orthorhombic CuInPoSe in #24 | r2SCAN+rVV10 | computed SOC-corrected band gap 0.00 eV
triclinic V<sub>3</sub>WAl in #2 | r²SCAN | computed SOC-corrected band gap 0.00 eV